GePb2 [#156] was studied in r2SCAN+SOC, where its average volume per atom equals 35.2 A^3/atom. ZnIrLa [#187] (uniaxial [1-100] strain of +1.6%) was studied in HSE06 hybrid DFT, where its average volume per atom equals 22.0 A^3/atom. Within HSE06 hybrid DFT, L21 InPd2Mn ((001) biaxial strain, ε∥ = +1.5%, ε⊥ = 0) is found to have a calculated energy gap of 0.00 eV. WNb3 [#223] was studied in MN12-SX, where its calculated energy gap equals 0.00 eV. Within DFT (PBEsol), CuY2Ge [#38] is found to have a N(E) within ~0.2 eV of EF of 0.869 states/eV per atom, an average electron speed at the Fermi level of 2.264 10⁵ m/s, a GH of 45.43 GPa, an aggregate Young's modulus Y (VRH) of 114.4 GPa, a Poisson's ratio νH in the Hill approximation of 0.259 and a polycrystalline longitudinal sound velocity of 4.830 km/s. Hf2FePd9 [P-3m1] was studied in r2SCAN meta-GGA (remark: not the ground state), where its average volume per atom equals 15.4 A^3/atom. In2GaAl3As6 [P31m] was studied in r2SCAN meta-GGA (remark: doubtful), where its static dielectric constant ε0 equals 11.9. Within EAM (force field), WCuAl [Imma] (remark: without LO-TO splitting) is found to have a highest optical phonon frequency at Γ of 460 cm⁻¹. Within HSE06 hybrid DFT, TiCrRu4Ir2 [Cmmm] is found to have a N(E) within ~0.4 eV of EF of 0.711 states/eV per atom and a Γ-point frequency of the computational cell's topmost phonon branch of 250.7 cm⁻¹. Within r2SCAN meta-GGA, Cd2MgS3 [#164] (under biaxial strain of +3% in the (0001) plane) is found to have a unit-cell parameter a of 3.914 Å, a cell parameter along the c axis of 9.115 Å, a ρ of 4.741 g/cm3, a mean nearest-neighbour (NN) spacing of 2.709 Å, a shortest Mg–neighbor distance in the first coordination shell of 2.676 Å and a distance from magnesium to the furthest atom in its first coordination sphere of 2.676 Å. Within DFT (PBEsol), RuB [P-6m2] is found to have a Debye characteristic temperature from elastic data of 701.7 K. Ag2Cu3Ni [#164] (uniaxial [0001] strain of +1%) was studied in r2SCAN meta-GGA, where its strain averaged over the two transverse directions equals -0.286 %. MoGe2 (molybdenum digermanide) [#180] was studied in r2SCAN meta-GGA, where its formation energy equals -0.05 eV/atom. CdCu2GeSSe3 [#8] (at 4 GPa) was studied in BEEF-vdW, where its average volume per atom equals 22.1 A^3/atom. SnLiRbCl6 [#149] ((0001) biaxial strain, ε∥ = +1.6%, ε⊥ = 0) was studied in DD-r2SCANH, where its calculated energy gap equals 6.74 eV. Within SOGGA11, VGe2 (vanadium digermanide) [#139] is found to have a N(E) within ~0.2 eV of EF of 0.479 states/eV per atom and an average electron speed at the Fermi level of 4.546 10⁵ m/s.